DFT results

compound; system; functional; remark; bond length O-H [Å]; bond length O-Si [Å]; bond length O-Si (to the adsorbate) [Å]
silylated SiO2 (α-cristobalite, (101) face) with 2.4 –OSi(CH₃)₃ and 2.4 residual OH per nm²; "surface O atom (bonded to H and Si, and to Si of the adsorbate; 3.3 Å below the adsorbate-free surface's top heavy atom) beside intact adsorbed SiH2, surface concentration Γ = 0.61 nm⁻²"; r²SCAN+rVV10; "one of several forms of this termination; at best metastable, as a reacted form is lower"; 0.97; 1.68; 2.00